Computed values

Formula; System; Method; Remark; Result
unpassivated (010)-oriented NiSi (Pnma axes, with b the smallest lattice constant); "reaction HfCp(NMe2)3 → C11H22HfN3* + H* (by C-H scission; HfCp(NMe2)3 = (cyclopentadienyl)tris(dimethylamido)hafnium), supercell area of 1.13 nm²"; r²SCAN+rVV10; "crowded by its periodic images; the slab has a lower form"; "Bader charge of the reacting Ni atom at the transition state -0.28 e; Bader charge of the reacting Si atom at the transition state 0.86 e; Bader charge of the reacting C atom at the transition state 0.13 e; Bader charge of the reacting H atom at the transition state -0.05 e"
bare NiAl(110); "reaction BuSH → SBu* + H* (by S-H scission; BuSH = butanethiol), 0.92 nm² cell"; r²SCAN+rVV10; an unconfirmed saddle; "Bader charge of the reacting Ni atom at the transition state -1.44 e; Bader charge of the reacting Al atom at the transition state 1.75 e; Bader charge of the reacting S atom at the transition state -0.34 e; Bader charge of the reacting H atom at the transition state 0.02 e"